First-principles data

Formula  System  Method  Remark  Solute-to-nearest-N distance for the Ni solute [Å]  Solute-to-nearest-Rh distance for the Ni solute [Å]  Atoms-in-molecules (AIM) charge of the Ni solute atom [e]  Hirshfeld magnetic moment of the Ni solute [Bohr magnetons]  Ni solute Voronoi volume [Å^3]
Ni segregant at the N-terminated Rh(111)/WC-type TaN(0001) coincidence interface  most stable site, one solute atom per 1.00 nm², matched at 16:13 surface cells, rotated by 13.9°, TaN strained by 1.5% and 1.5%  r2SCAN meta-GGA  an idealized interface, with no sites tried inside the TaN  2.12  2.52  0.45  0.89  12.7